Simulation summary

According to HSE, interstitial O next to interstitial O in monoclinic HfO2 (P21/c) (charge +1, spin 1/2, about C1 symmetry, nucleus: Hf with 8 O at 2.04 to 2.82 Å, 2.82 Å from the atom with the most spin) (remark: the isotropic part lacks core polarization) has a smallest-magnitude principal value of the ¹⁷⁷Hf hyperfine tensor of 2.86 MHz, a ¹⁷⁷Hf A-tensor eigenvalue of intermediate magnitude of 3.71 MHz and a ¹⁷⁷Hf principal hyperfine coupling constant (largest in magnitude) of 9.59 MHz. According to HSE, Al on Hf's site next to a vacancy of O in HfZrO4 (Pc) (polar orthorhombic phase, Hf and Zr in alternate (001) planes, charge +2, spin 1/2, on the O site with 2 Hf and 2 Zr at a mean 2.19 Å, about C1 symmetry, nucleus: Hf with 7 O at 2.04 to 2.50 Å, 2.5 Å from the atom with the most spin) (remark: the isotropic part lacks core polarization) has a smallest-magnitude principal value of the ¹⁷⁷Hf hyperfine tensor of -8.03 MHz, a ¹⁷⁷Hf A-tensor eigenvalue of intermediate magnitude of -8.69 MHz and a ¹⁷⁷Hf principal hyperfine coupling constant (largest in magnitude) of -8.96 MHz. According to HSE, an oxygen–silicon divacancy in zircon-type hafnium(IV) silicate (charge -1, spin 1/2, about C1 symmetry, nucleus: Hf with 8 O at 1.99 to 2.41 Å, 2.13 Å from the atom with the most spin) (remark: this charge is never the stable one; the isotropic part lacks core polarization) has a smallest-magnitude principal value of the ¹⁷⁷Hf hyperfine tensor of -0.90 MHz, a ¹⁷⁷Hf A-tensor eigenvalue of intermediate magnitude of -1.72 MHz and a ¹⁷⁷Hf principal hyperfine coupling constant (largest in magnitude) of 3.21 MHz.